| Crystal | Space group | Method | Remark | Formation energy [eV/atom] |
|---|---|---|---|---|
| rhombohedral La1 P2 Ti1 | R$\bar{3}$m | GGA-PBEsol | - | -1.30 |
| Sr2ZnNSb | P21/m | GGA-PBEsol | - | -0.80 |
| monoclinic As4 Mg2 Sr3 | C2/m | MACE-MPA-0 (machine-learned potential) | - | -0.98 |
| ScGa2Al2 | I4/mmm | WC | doubtful: it includes the strain energy of another functional's geometry | -0.26 |
| trigonal Ag3 C6 Hg1 K1 N6 | P312 | SevenNet-0 (machine-learned potential) | - | 0.27 |
| monoclinic Cl2 Ge2 O2 Zn1 | C2/m | RPA@r2SCAN | - | -1.23 |
| BaCaMn4Sb4 | Pm | GGA-PBEsol | - | -0.23 |
| CsNa2NbSe4 | I-42m | GGA-PBEsol | - | -0.98 |
| tetragonal Au2 Mg1 S4 Si1 | I$\bar{4}$2m | DFT-LDA | - | -0.60 |
| trigonal Co1 Pt1 Ru2 Si5 | P3m1 | OFR2 | doubtful: it includes the strain energy of another functional's geometry | -0.29 |
| Ni6Al5Ga | Cmmm | MACE-MPA-0 (machine-learned potential) | - | -0.61 |
| orthorhombic Li2 S1 Se2 Si1 | Cmc2$_1$ | GGA-PBEsol | - | -0.92 |